Simulation summary

CaPt2AlSn [P4/nmm, no. 129] / vdW-DF3-opt2 / mean density of states in a window of roughly ±0.2 eV centred on EF: 0.573 states/eV per atom
CsAu2As [Cmcm, no. 63] / HLE16 / calculated band gap Eg: 1.13 eV
W2CoAg [Pmm2, no. 25], at p = 8 GPa / PBEsol / mean density of states in a window of roughly ±0.2 eV centred on EF: 0.782 states/eV per atom / Fermi velocity averaged over the Fermi surface: 3.347 10⁵ m/s
BaCaSnBiO6 [F-43m, no. 216] / r2SCAN / density: 6.660 g/cm3 / mean nearest-neighbour (NN) spacing: 2.245 angstrom / lattice parameter a: 8.432 angstrom / mean bond length between the Ca site and its 12 nearest neighbours: 2.982 angstrom